Calculated properties

DFT-PBEsol run on B2 RuZr finished: electronic density of states near the Fermi level (within about 0.2 eV) = 0.304 states/eV per atom, ⟨v_F⟩ = 5.951 10⁵ m/s